Calculated properties

[r2SCAN+U] CsW2O6 (I4_1/amd): net moment = 0.11 μB/atom
[r2SCAN+rVV10] C9H10ClNO (P-1): distance to the next valence band = 0.00 eV
[HSE06] C16H18ClNO (P-1): calculated least direct gap = 3.92 eV, calculated band gap with spin-orbit coupling = 3.92 eV
[r2SCAN+rVV10] BaAu3Bi (C2/m): absorption of a small sphere in water (400 to 700 nm) = 22 μm²/μm³, absorption of a small sphere in water (700 to 1350 nm) = 5.6 μm²/μm³